DFT results

According to DFT (PBEsol), strontium lead oxide (SrPbO2) in P4/mmm, tetragonal has a G_Hill of 49.07 GPa, a Hill-averaged Young's modulus of 126.1 GPa, a second-order elastic constant C11 of 160.5 GPa, a second-order elastic constant C12 of 75.57 GPa, a second-order elastic constant C13 of 55.01 GPa and a second-order elastic constant C33 of 189.1 GPa.

At the PET-OMat-S (machine-learned potential) level, Ba2KPCl2 in P-6m2, hexagonal shows a G_Hill of 12.19 GPa, a Hill-averaged Young's modulus of 30.92 GPa, a second-order elastic constant C11 of 40.08 GPa, a second-order elastic constant C12 of 19.55 GPa, a second-order elastic constant C13 of 6.05 GPa and a second-order elastic constant C33 of 56.61 GPa.